DFT results

Q: What does DFT (r2SCAN) give for PbCdSSe [P3m1]?
A: The min. optical phonon freq. at Γ (imag. as negative) is 37.68 1/cm, the isotropic average of the lattice thermal conductivity tensor at 300 K is 2.479 W/(m·K), the in-plane (⊥ c) lattice thermal conductivity at 300 K is 2.735 W/(m·K) and the isotropic average of the lattice thermal conductivity tensor at 300 K in the absence of isotopic disorder is 2.499 W/(m·K).

Q: What does SevenNet-l3i5+D3(BJ) (machine-learned potential) give for CsNaO [P4/nmm]?
A: The min. optical phonon freq. at Γ (imag. as negative) is 31.98 1/cm.

Task: estimate the hybrid DFT (HSE06) result for YZnGa5 [P4/mmm].
Answer: min. optical phonon freq. at Γ (imag. as negative) 50.73 1/cm

Task: estimate the DFT-PBEsol result for orthorhombic intermetallic WRh [Pmma, #51].
Answer: min. optical phonon freq. at Γ (imag. as negative) 88.80 1/cm, λ 0.486 and electron mean free path at 300 K 7.062 nm

Task: estimate the DFT (LDA) result for orthorhombic sodium copper arsenide (Na2CuAs) [Cmcm, #63].
Answer: min. optical phonon freq. at Γ (imag. as negative) 94.83 1/cm

Q: What does DFT-PBEsol give for monoclinic In3AlN3As [Cm, #8] (on the lattice of Ga3AlN3As)?
A: The min. optical phonon freq. at Γ (imag. as negative) is -40.33 1/cm.

Q: What does hybrid DFT (HSE06) give for cubic intermetallic Ta2WIr [Fm-3m, #225]?
A: The min. optical phonon freq. at Γ (imag. as negative) is 141.2 1/cm.

Task: estimate the hybrid DFT (HSE06) result for orthorhombic Ti2VSi2Ge [Cmmm, #65].
Answer: min. optical phonon freq. at Γ (imag. as negative) 52.20 1/cm

Q: What does DFT (r2SCAN) give for orthorhombic Au2CdPbS2Se2 [Fmm2, #42] (on the lattice of Ag2CdPbS2Se2)?
A: The min. optical phonon freq. at Γ (imag. as negative) is -25.94 1/cm.

Q: What does DFT (r2SCAN) give for tetragonal Al3N2Sb [I-4m2, #119]?
A: The min. optical phonon freq. at Γ (imag. as negative) is -97.91 1/cm.

Q: What does MACE-MPA-0 (machine-learned potential) give for trigonal Ga2AlP2As [P-3m1, #164] (at 4.5 GPa)?
A: The min. optical phonon freq. at Γ (imag. as negative) is 100.1 1/cm.

Task: estimate the MACE-MPA-0 (machine-learned potential) result for tetragonal magnesium mercury zinc sulfide (Mg2Hg2ZnS5) [I-4m2, #119].
Answer: min. optical phonon freq. at Γ (imag. as negative) 29.55 1/cm